Calculated properties

With PBE+D3(BJ), we obtain for AlB3N4 (space group Imm2, No. 44) (at a pressure of 1 GPa) a cell volume per atom of 9.6 Å^3/atom.